With r2SCAN+rVV10, we obtain for AlSb2Se2Cl4 (space group P-1) a Bader partial charge averaged over Al sites of 2.46 e, a Bader partial charge averaged over Sb sites of 0.95 e, a Bader partial charge averaged over Se sites of -0.57 e and a Bader partial charge averaged over Cl sites of -0.81 e. With r2SCAN+rVV10, we obtain for La6AsS5 (space group C2/m) a Bader partial charge averaged over La sites of 1.60 e, a Bader partial charge averaged over As sites of -1.81 e and a Bader partial charge averaged over S sites of -1.55 e. Calculations on Al3PdFe2 (space group P4/mmm, tetragonal) with DFT-r2SCAN yield a Bader partial charge averaged over Fe sites of -1.69 e, a Bader partial charge averaged over Pd sites of -1.66 e and a Bader partial charge averaged over Al sites of 1.68 e. With r2SCAN+U+rVV10, we obtain for Mn2TlRbBr6 (space group C2/c, monoclinic) a Bader partial charge averaged over Rb sites of 0.86 e, a Bader partial charge averaged over Tl sites of 0.67 e, a Bader partial charge averaged over Mn sites of 1.31 e and a Bader partial charge averaged over Br sites of -0.69 e. Calculations on CuSr2LiN2 (space group P42/mnm, tetragonal) with DFT-r2SCAN yield a Bader partial charge averaged over Li sites of 0.85 e, a Bader partial charge averaged over Sr sites of 1.40 e, a Bader partial charge averaged over Cu sites of 0.04 e and a Bader partial charge averaged over N sites of -1.85 e. With DFT-r2SCAN, we obtain for Zn2Pd8P (space group P4/mmm, tetragonal) a Bader partial charge averaged over Pd sites of -0.16 e, a Bader partial charge averaged over Zn sites of 0.58 e and a Bader partial charge averaged over P sites of 0.10 e. Calculations on YRbSiO4 (space group P21/m, monoclinic) with DFT-r2SCAN yield a Bader partial charge averaged over Rb sites of 0.88 e, a Bader partial charge averaged over Y sites of 2.26 e, a Bader partial charge averaged over Si sites of 3.28 e and a Bader partial charge averaged over O sites of -1.60 e. Calculations on Sc2Ru3Ga2 (space group C2/m) with DFT-r2SCAN yield a Bader partial charge averaged over Sc sites of 1.53 e, a Bader partial charge averaged over Ru sites of -1.06 e and a Bader partial charge averaged over Ga sites of 0.05 e.